MN12-L predicts that AgScSeTe (space group #166) (under 1.5 GPa pressure) has a calculated energy band gap of 1.24 eV. HSE predicts that Pb2Cd2AsP2Sb (space group #5) has a calculated energy band gap of 0.00 eV. PBEsol+SOC predicts that HgMg4Se2Te3 (space group #44) has a calculated energy band gap of 0.86 eV. HSE predicts that Cd3BeS2Se2 (space group #160) (at the lattice parameters of BeZn3S2Se2) has a calculated energy band gap of 2.50 eV.